formula; space group; case; theory; remark; result
rhombohedral TiScBr6; R-3, rhombohedral; -; r2SCAN; -; "ρ 4.235 g/cc; mean nearest-neighbour distance 2.596 Å; cell length a 6.590 Å; cell parameter along the c axis 17.90 Å; Sc-site bond length averaged over the 6 nearest neighbours 2.659 Å"
hexagonal ordered Mg2PdGa0.5Al0.5; P-62m, hexagonal; -; MS-B86bl; doubtful: the k-mesh, or the interpolation on it, may be too coarse; density of states N(E) averaged over approximately E_F ± 0.4 eV 0.285 states/eV per atom
hexagonal Nb4ZrC3; P6_3/mmc, hexagonal; -; r2SCAN; -; formation energy -0.59 eV per atom
Sr2Te3; P-1; -; HSE06; -; "ρ 4.906 g/cc; mean nearest-neighbour distance 3.149 Å; cell length a 4.999 Å; b 5.884 Å; cell parameter along the c axis 6.824 Å; mean first-shell distance ⟨R⟩ for the Te site 3.038 Å"
tetragonal CaTaNO2; P4/mmm, tetragonal; -; SevenNet-l3i5 (machine-learned potential); -; "elastic modulus C44 89.01 GPa; VRH Poisson's ratio 0.271; longitudinal wave speed c_L in a polycrystal 7.143 km/s; polycrystalline shear wave velocity 4.001 km/s; Debye characteristic temperature from elastic data 562.7 K"
stannite Cu2CdGeSe4; I-42m, tetragonal; -2% isotropic strain within the (001) plane; r2SCAN; -; strain perpendicular to the (001) plane 2.660 %
orthorhombic AlNbO4; P2_12_12, orthorhombic; +0.5% isotropic strain within the (100) plane; SevenNet-l3i5 (machine-learned potential); -; volume per atom 10.6 Å3/atom
orthorhombic Pb3Cu2O5; Immm, orthorhombic; -; PBEsol; -; volume per atom 14.3 Å3/atom
trigonal GeGaPSe; P3m1, trigonal; -; HSE06+D3(BJ); -; formation energy -0.32 eV per atom
monoclinic YSc2AlN4; C2/m, monoclinic; +2% isotropic strain within the (010) plane; PBEsol; -; CBM effective mass 0.28 m_0
tetragonal ordered Mg0.4Hg0.6Te; I-4m2, tetragonal; +0.8% isotropic strain within the (001) plane; HSE06; -; volume per atom 34.9 Å3/atom
Nb7Ni; Im-3m; on the lattice of V7Ni; r2SCAN+rVV10; -; net magnetization 0.00 μ_B/atom